Calculated properties

DD-r2SCAN run on monoclinic Ga2O3, Pb substitutional on Ga, on the Ga site with 6 O neighbours at a mean 2.00 Å, net spin 1 μB at charge 0 and 0 μB at charge -1 (remark: one charge is never the lowest (negative U); such values missed their lab check) finished: ΔE_rel at q = 0, initial geometry q = -1 = 1.15 eV, HR factor, q = 0, starting at the q = -1 geometry = 25, energy of the effective phonon mode at charge 0, 1D configuration coordinate for the 0/-1 transition = 39 meV, ΔE_rel at q = -1, initial geometry q = 0 = 1.14 eV, HR factor, q = -1, starting at the q = 0 geometry = 26, energy of the effective phonon mode at charge -1, 1D configuration coordinate for the 0/-1 transition = 37 meV
DFT (r2SCAN) run on Si, Sn-Ni pair (Sn_Si–Ni_i), net spin 1 μB at charge +1 and 0 μB at charge 0 (remark: the pair isn't bound at some charges; one charge would lose its carrier to a band; depends on the cell's size; such values missed their lab check) finished: ΔE_rel at q = +1, initial geometry q = 0 = 0.04 eV, HR factor, q = +1, starting at the q = 0 geometry = 3.1, energy of the effective phonon mode at charge +1, 1D configuration coordinate for the +1/0 transition = 12 meV, ΔE_rel at q = 0, initial geometry q = +1 = 0.05 eV, HR factor, q = 0, starting at the q = +1 geometry = 3.7, energy of the effective phonon mode at charge 0, 1D configuration coordinate for the +1/0 transition = 13 meV
hybrid DFT (HSE06) run on rutile GeO2 in P42/mnm, Zn on Ge's site, net spin 3 μB at charge +1 and 2 μB at charge 0 (remark: from an extrapolated curve; such values missed their lab check) finished: ΔE_rel at q = +1, initial geometry q = 0 = 0.64 eV, HR factor, q = +1, starting at the q = 0 geometry = 10